DFT results

PBE+D3(BJ) gives tantalum molybdenum sulfide (TaMo<sub>3</sub>S<sub>8</sub>) (Imm2) a unit cell dimension a of 3.191 Å, a b-axis lattice constant of 23.89 Å and a unit cell dimension c of 5.530 Å.